Simulation summary

DD-r²SCANH with spin-orbit coupling predicts that orthorhombic CaSeO4 [Cmce, no. 64] has a calculated bandgap energy of 8.09 eV. r²SCAN+rVV10 gives monoclinic TiRuTeO7 [P21/c, no. 14] a site magnetic moment (max.) of 0.91 Bohr magnetons, a net magnetization of 0.00 T and a magnetic energy difference ΔE = E_other − E_FM (lowest-energy other order) of -105 meV per magnetic atom.